Computed values

[LDA] tetragonal Sc2Ge in P4/nmm, (101)-oriented surface, 10.6 Å film: work function Φ = 2.7 eV
[PBEsol] monoclinic Pd2AsTe in P2_1/c, (001)-oriented surface, 8.6 Å film: work function Φ = 4.7 eV
[PBEsol] MoRu2, thin film exposing the (0001) face, about 13 Å thick: work function Φ = 4.7 eV
[r2SCAN+SOC] ScTa2Ru in Immm, (010) surface, 6.7 Å film: work function Φ = 4.5 eV
[r2SCAN+D3(BJ)] tetragonal Ir3Zn in I4/mmm, (100)-oriented surface, 3.8 Å film: work function Φ = 5.0 eV
[HSE06] trigonal HfNi3Zn2 in P-3m1, (10-10)-oriented surface, 10.8 Å film: work function Φ = 3.8 eV
[PBEsol] orthorhombic Ba5Ca in Amm2, (110)-oriented surface, 9.1 Å film (remark: doubtful: the cells may differ in a second way, such as a distortion that only some of them made, so their differences needn't come from the stated change): work function Φ = 2.4 eV
[HSE06] orthorhombic Ta5Pt in Cmmm, (010)-oriented surface, 6.7 Å film: work function Φ = 4.7 eV
[vdW-DF2] Ta5W4Ru, thin film exposing the (110) face, about 9 Å thick: work function Φ = 4.9 eV
[WC] Co2GaGe2 in P-3m1, (0001) surface, 18.9 Å film: work function Φ = 4.7 eV
[r²SCAN] LaPd2GaGe in P4/nmm, (100) surface, 6.5 Å film: work function Φ = 3.7 eV
[MS0] trigonal VWAl in P3m1, (11-20)-oriented surface, 8.7 Å film: work function Φ = 4.5 eV